DFT results

| Formula | Space group | Functional | Result |
|---|---|---|---|
| Ta2Os6C | Fm-3m | r²SCAN | mass density 20.12 g/cm3; cohesion energy 8.22 eV per atom; N(E_F) 0.481 per eV per atom |
| Rh1 S3 V1 | No. 10 | r2SCAN+rVV10 | mass density 4.94 g/cm3; ΔE vs. competing phases 61 meV per atom; cohesion energy 4.89 eV per atom; N(E_F) 0.33 per eV per atom |
| Ba1 S2 Se2 Ta2 | No. 25 | r2SCAN+rVV10 | mass density 7.32 g/cm3; ΔE vs. competing phases 40 meV per atom; cohesion energy 5.82 eV per atom |
| C2 Cu1 Mn1 O6 | No. 14 | r2SCAN+U | mass density 4.01 g/cm3; ΔE vs. competing phases 2 meV per atom |
| Ba3YWAs5 | P-1 | r²SCAN | mass density 5.42 g/cm3; ΔE vs. competing phases 129 meV per atom; cohesion energy 4.33 eV per atom |
| Ge2Sb2S5 | P-3m1 | optB86b-vdW | mass density 4.47 g/cm3; ΔE vs. competing phases 86 meV per atom; N(E_F) 0.16 per eV per atom |
| Ga1 O2 Ta1 | No. 187 | r²SCAN | mass density 9.57 g/cm3; ΔE vs. competing phases 198 meV per atom; cohesion energy 6.13 eV per atom; N(E_F) 0.20 per eV per atom |
| Tl3LuCd4Zn6Mn2Sc2S18 | R-3m | r²SCAN | mass density 4.94 g/cm3; ΔE vs. competing phases 27 meV per atom; cohesion energy 3.68 eV per atom; N(E_F) 0.00 per eV per atom |
| WFe3 | Cmcm | r²SCAN | mass density 11.56 g/cm3; ΔE vs. competing phases 152 meV per atom; cohesion energy 5.34 eV per atom; N(E_F) 0.72 per eV per atom |
| Mg1 N3 Sc1 Zr1 | No. 63 | r²SCAN | mass density 4.91 g/cm3; ΔE vs. competing phases 7 meV per atom; cohesion energy 6.09 eV per atom |
| SrCrO2 | P4/mmm | r2SCAN+U | mass density 5.22 g/cm3; ΔE vs. competing phases 37 meV per atom |
| SrPtSe2 | P21/c | r²SCAN | mass density 7.09 g/cm3; cohesion energy 4.40 eV per atom |
| Bi1 F3 Sc2 | No. 129 | r2SCAN+rVV10 | mass density 6.47 g/cm3; ΔE vs. competing phases 291 meV per atom; cohesion energy 5.12 eV per atom; N(E_F) 0.61 per eV per atom |
| Ba1 O6 Si2 V1 | No. 87 | r2SCAN+U | mass density 3.93 g/cm3; ΔE vs. competing phases 68 meV per atom |
| Re3HSe4 | C2/m | r2SCAN+rVV10 | mass density 8.91 g/cm3; ΔE vs. competing phases -43 meV per atom; cohesion energy 5.03 eV per atom |
| Sr4SnO5 | P21/m | r²SCAN | mass density 5.29 g/cm3; ΔE vs. competing phases 51 meV per atom; cohesion energy 5.12 eV per atom |